Calculated properties

La2C2N4O (space group C2/c, monoclinic), Br incorporated on the O sublattice, 1 out of 6 / DFT (PBEsol) (remark: doubtful: the cell isn't fully relaxed) / substitution energy: 5.37 eV
hexagonal vanadium diboride, Al incorporated on the vanadium sublattice, 1 out of 8 / r2SCAN meta-GGA / substitution energy: 2.54 eV
Y3PtGa3 (space group P-1, triclinic), Zn incorporated on the Ga sublattice (next to 1 Ga and 3 Pt), 1 out of 12 / r2SCAN+SOC (remark: doubtful: it includes the strain energy of another functional's geometry) / substitution energy: 0.64 eV
KHgC2N2I (space group Cmcm, orthorhombic), Sr incorporated on the K sublattice, 1 out of 6 / N12 (remark: doubtful: it includes the strain energy of another functional's geometry) / substitution energy: -0.24 eV
La3Pd2NiSn3 (space group P31m, trigonal), Al incorporated on the Sn sublattice, 1 out of 9 / PET-OMAD-S (machine-learned potential) / substitution energy: 0.48 eV
kesterite-type Cu2ZnGeTe4, In incorporated on the Ge sublattice, 1 out of 5 / vdW-DF3-opt1 (remark: doubtful: it includes the strain energy of another functional's geometry) / substitution energy: -0.61 eV
cadmium silicon diarsenide (space group P-4m2, tetragonal), In incorporated on the Si sublattice, 1 out of 8 / SevenNet-0 (machine-learned potential) / substitution energy: 0.12 eV
kawazulite (Bi2Te2Se), Ir incorporated on the Bi sublattice, 1 out of 14 / r2SCAN meta-GGA (remark: doubtful: it includes the strain energy of another functional's geometry) / substitution energy: 0.96 eV
InAlPSb (space group P3m1, trigonal), Sn incorporated on the Sb sublattice (next to 1 Al and 3 In), 1 out of 18 / r2SCAN meta-GGA (remark: doubtful) / substitution energy: 0.62 eV
ZrSc3N4 (space group Pm-3m, cubic), C incorporated on the N sublattice (next to 6 Sc), 1 out of 16 / r2SCAN meta-GGA / substitution energy: 2.95 eV
KHBrI (space group Pm, monoclinic), Cl incorporated on the I sublattice, 1 out of 8 / r2SCAN+D4 (remark: doubtful: it includes the strain energy of another functional's geometry) / substitution energy: -0.76 eV
BaCaZnBi2 (space group Cmc21), Sn substituting for Bi (8-fold site), 1 in 12 / r2SCAN+SOC (remark: doubtful: it includes the strain energy of another functional's geometry) / substitution energy: 0.56 eV
LuAlB2O6 (space group R-3, rhombohedral), Zn incorporated on the Al sublattice, 1 out of 4 / r2SCAN meta-GGA / substitution energy: 6.49 eV
KYIn2Cl6 (space group R3, rhombohedral), Tl incorporated on the In sublattice (site 2 of 2), 1 out of 6 / SevenNet-0 (machine-learned potential) / substitution energy: -0.42 eV
titanium(III) nitride, Gd incorporated on the Ti sublattice, 1 out of 16 / HSE06 hybrid DFT / substitution energy: 2.40 eV
ScCu2Si2 (space group I4/mmm, tetragonal), Zr incorporated on the Sc sublattice, 1 out of 5 / DFT (PBEsol) / substitution energy: 0.03 eV
Ta5Nb3C8 (space group P4/mmm, tetragonal), Pb incorporated on the Ta sublattice (site 2 of 2), 1 out of 10 / PET-MAD-S 1.6 (machine-learned potential) / substitution energy: 6.96 eV
TiNb5 (space group C2/m), Zr substituting for Ti, 1 in 4 / HSE06 hybrid DFT / substitution energy: 0.26 eV
CaNi4B (space group P6/mmm, hexagonal), Al incorporated on the B sublattice, 1 out of 6 / DFT (PBEsol) / substitution energy: 1.20 eV
chalcopyrite CuBSe2, Cl incorporated on the Se sublattice, 1 out of 16 / PET-OMat-S (machine-learned potential) / substitution energy: 0.31 eV
HfZr2TiS8 (space group P1, triclinic), Se incorporated on the S sublattice (site 8 of 8), 1 out of 16 / r2SCAN+D3(BJ) / substitution energy: 0.53 eV
Mg3Au2In (space group Pmc21, orthorhombic), Zn incorporated on the In sublattice, 1 out of 4 / r2SCAN+SOC (remark: doubtful: it includes the strain energy of another functional's geometry) / substitution energy: 0.24 eV
MoWS2Te2 (space group P-6m2, hexagonal), Nb incorporated on the Mo sublattice, 1 out of 4 / rev-vdW-DF2 / substitution energy: -0.37 eV
PbSnS2 (space group R-3m), Ga substituting for Sn, 1 in 8 / r2SCAN+rVV10+SOC (remark: doubtful: it includes the strain energy of another functional's geometry) / substitution energy: 0.46 eV
La4RuCu3 (space group Pmm2), Au substituting for Cu (next to 7 La and 2 Ru), 1 in 12 / r2SCAN meta-GGA / substitution energy: -1.41 eV
Sn5Ge3Si4 (space group Pm, monoclinic), P incorporated on the Si sublattice (next to 2 Ge and 2 Si), 1 out of 8 / DFT (PBEsol) / substitution energy: 0.30 eV
Zn4STe3 (space group P3m1, trigonal), Bi incorporated on the Te sublattice (site 2 of 3), 1 out of 12 / SevenNet-l3i5 (machine-learned potential) / substitution energy: 1.54 eV
beryllium diphosphide (space group C2/c, monoclinic), Ir incorporated on the P sublattice (site 1 of 5), 1 out of 16 / HSE06 hybrid DFT / substitution energy: 1.59 eV
MAX-phase Ti2GaN, Al incorporated on the Ga sublattice, 1 out of 8 / DFT (PBEsol) / substitution energy: 0.24 eV
CrPd3Au2 (space group C2/m, monoclinic), Mo incorporated on the Cr sublattice, 1 out of 6 / MACE-MPA-0 (machine-learned potential) (remark: not the ground state) / substitution energy: 0.08 eV
HgZn3Te4 (space group Pmm2, orthorhombic), Br incorporated on the Te sublattice (next to 2 Hg and 2 Zn), 1 out of 16 / PET-OMAD-S (machine-learned potential) / substitution energy: -0.37 eV
double perovskite Sr2AlTaO6 (space group Fm-3m), Na substituting for Sr, 1 in 8 / DFT (PBEsol) / substitution energy: 4.52 eV